{"compound": "2H-MoTe2", "space_group": "P63/mmc", "system": "+3.6% uniaxial strain along [1-100], other dimensions held", "method": "LDA", "remark": "doubtful", "electron effective mass m* [m0]": 0.50}